Calculated properties

Formula  Symmetry  System  Method  Remark  Result
Si3N4  -  recoiling N atom, β-Si3N4 structure, on a threefold axis, bonded to 3 Si, 182-atom cell at 0 K, kicked about 3° off [0001], 87° from pointing at a bonded neighbour, on a line that passes 0.1 Å from the N atom 2.9 Å ahead, one trajectory after a recoil of 17.2 eV  RPBE on r2SCAN geometries  not checked against measurements  trajectory maximum of E_pot − E_pot(perfect crystal) 14.06 eV
carborundum  P63mc  primary knock-on silicon atom, 4H polytype, PKA on one of the inequivalent sites with 4 C nearest neighbors, 192-atom supercell at 0 K, recoil along [0.83 -1 0.17 -0.06], 51° from the direction to a bonded neighbor, impact parameter 0.6 Å with the C atom 3.6 Å ahead, single trajectory at a PKA energy of 51.4 eV  r2SCAN molecular dynamics  -  excess potential energy over the defect-free crystal at t = 415.77 fs 19.11 eV
aluminium nitride  P63mc  primary knock-on nitrogen atom, WZ, PKA coordinated by 4 Al, 192 atoms, 0 K, [-1 0.57 0.43 0.55] recoil, 33° to a PKA→bonded neighbor vector, impact parameter b = 1.0 Å for Al 1.6 Å downrange, single run, E_PKA = 20.6 eV  PBEsol on r2SCAN geometries  not checked against measurements  trajectory maximum of E_pot − E_pot(perfect crystal) 16.20 eV